Computed values

According to r2SCAN+rVV10, trigonal BaIrAsO6 (No. 149) (remark: doubtful) has a mean electron mass of 3.71 m_e.
At the GGA-PBEsol level, monoclinic Na2YScTe4 (No. 10) (remark: doubtful) shows a mean electron mass of 0.52 m_e.
According to r²SCAN, trigonal Lu2In3Ga3N8 (No. 156) has a mean electron mass of 0.16 m_e.
At the r²SCAN level, monoclinic Sc2InAlN4 (No. 12) (remark: doubtful) shows a mean electron mass of 0.63 m_e.
According to r²SCAN, monoclinic BaSr5SSe3Te2 (No. 8) (remark: doubtful) has a mean electron mass of 0.40 m_e.
At the LDA level, monoclinic In3AsS2Se4 (No. 8) (remark: doubtful: the gap is so narrow that the bands may be inverted) shows a mean electron mass of 0.39 m_e.
According to GGA-PBEsol, Cu6AsN (Fm-3m) has a mean electron mass of 0.26 m_e.
At the GGA-PBEsol level, ScIn2AlN4 (I-4) shows a mean electron mass of 0.32 m_e.
At the GGA-PBEsol level, orthorhombic SrPb4S5 (No. 71) (remark: doubtful) shows a mean electron mass of 0.40 m_e.
At the r2SCAN+D3(BJ) level, BeZnGe2As4 (I-4) shows a mean electron mass of 0.21 m_e.
According to HSE06, CdSn2Br6 (C2/m) has a mean electron mass of 0.54 m_e.
At the GGA-PBEsol level, CsLaSeTe (R3m) shows a mean electron mass of 0.53 m_e.
According to HSE06+D3(BJ), rhombohedral ZnSe2C2O6F6 (No. 148) has a mean electron mass of 0.93 m_e.
According to GGA-PBEsol, Lu2TaNbO8 (P2) (remark: doubtful) has a mean electron mass of 4.38 m_e.
According to LDA, tetragonal NaCaP (No. 129) (remark: doubtful) has a mean electron mass of 0.26 m_e.
According to PBEsol+U, MgCdPbZnSe4 (I-4) has a mean electron mass of 0.41 m_e.
According to GGA-PBEsol, CaBeSbH (P3m1) has a mean electron mass of 0.52 m_e.
At the r²SCAN level, tetragonal CuAl3P2S2 (No. 115) (remark: doubtful) shows a mean electron mass of 0.41 m_e.
According to HSE06, rhombohedral LaNaSeTe (No. 166) has a mean electron mass of 1.20 m_e.
At the r²SCAN level, monoclinic Ca3PF3 (No. 11) shows a mean electron mass of 0.61 m_e.
At the LDA level, monoclinic ordered Sn0.25Ge0.375Si0.375 (No. 8) (remark: doubtful: the gap is so narrow that the bands may be inverted) shows a mean electron mass of 0.25 m_e.
At the r²SCAN level, Rb2Zn2OSeS (Cm) shows a mean electron mass of 0.26 m_e.
At the r²SCAN level, MgTiF6 (Fm-3m) (remark: doubtful) shows a mean electron mass of 6.32 m_e.
According to r²SCAN, monoclinic Zn3Si2GeP6 (No. 5) has a mean electron mass of 0.22 m_e.